First-principles data

Crystal, Symmetry, Case, Functional, Result
monoclinic NiO4Ta, "P2/c, no. 13", at a temperature of 600 K, r²SCAN+U, phonon thermal conductivity 3.8 W/(m·K); kL (no isotope scattering) 3.8 W/(m·K); κph with boundary scattering for 100 nm grains 3.1 W/(m·K); lattice thermal diffusivity αL 1.0 mm²/s; CV 3.68 MJ/(m³ K); heat-capacity-weighted mean anharmonic linewidth relative to frequency (%) 4.2
Mg2Rh4GaSn, P4/mmm, -, PBEsol+SOC, maximum phonon energy 42 meV